{"formula": "(Dy, Ta) co-doped anatase TiO2 (1 Dy_Ti + 1 Ta_Ti in 16 f.u.)", "case": "lowest-energy configuration found, zero stress, space group P1, axes of the ideal anatase cell with a ≤ b", "xc": "LDA", "remark": "not checked against measurements; the cell is polar, so this may be a frozen ferroelectric's response; includes local shifts around the defects", "P_ionic from formal oxidation states [μC cm⁻²]": 2.6}
{"formula": "rutile TiO2 with 1 Mg for Ti and 1 O vacancy in 8 formula units", "case": "lowest arrangement found, (101) film clamped to the lattice of IrO2, space group P1, the ideal rutile cell's axes", "xc": "r²SCAN+rVV10", "remark": "not checked against measurements; for one orientation of the dopants; the film keeps a shear from its dopants' order; undoped rutile TiO2 comes out much too soft; includes local shifts around the defects", "P_ionic from formal oxidation states [μC cm⁻²]": 14.5}
{"formula": "Ga/F co-doped BaZrO3 perovskite (1 Ga replacing Zr and 1 F replacing O per 8 f.u.)", "case": "most stable configuration found, fully relaxed, P1 symmetry, pseudocubic a ≤ b ≤ c", "xc": "GGA-PBEsol", "remark": "not checked against measurements; functionals disagree on whether it's polar; the cell is polar, so this may be a frozen ferroelectric's response; its symmetry isn't settled; includes local shifts around the defects", "P_ionic from formal oxidation states [μC cm⁻²]": 1.5}
{"formula": "Pb-doped CaTiO3 perovskite (1 Pb replacing Ca per 8 f.u.)", "case": "zero-stress geometry, space group Pm, pseudocubic axes labelled so that a ≤ b ≤ c", "xc": "GGA-PBEsol", "remark": "not checked against measurements; the perovskite cell's tilts and polarity may come from its cation order; the cell is polar, so this may be a frozen ferroelectric's response; includes local shifts around the defects", "P_ionic from formal oxidation states [μC cm⁻²]": 11.9}
{"formula": "perovskite-phase CaTiO3 with 1 gallium and 1 tantalum co-substituted for titanium in every 8 formula units", "case": "most stable configuration found, fully relaxed, P1 symmetry, pseudocubic a ≤ b ≤ c", "xc": "r²SCAN+rVV10", "remark": "not checked against measurements; the cell is polar, so this may be a frozen ferroelectric's response; includes local shifts around the defects", "P_ionic from formal oxidation states [μC cm⁻²]": 3.4}
{"formula": "anatase TiO2 supercell of 16 formula units with 1 In substituting for Ti and 1 F for O", "case": "Pmm2 symmetry, lowest in energy of the configurations tested, relaxed at zero stress, axes as in ideal anatase (a ≤ b)", "xc": "GGA-PBEsol", "remark": "not checked against measurements; the cell is polar, so this may be a frozen ferroelectric's response; includes local shifts around the defects", "P_ionic from formal oxidation states [μC cm⁻²]": 2.0}